Bis(2,4-dimethylpentadienyl)ruthenium adsorbed on OH-terminated amorphous SiO₂ (4.1 OH nm⁻²) (A = 1.45 nm², P = 10 Pa) was studied in transition-state theory on optB88-vdW//r2SCAN+rVV10 (remark: not checked against measurements; one patch of a glass that a learned potential made; the slab has a lower form), where its lg θeq for molecular adsorption at 250 °C, with no reactions considered equals -0.7.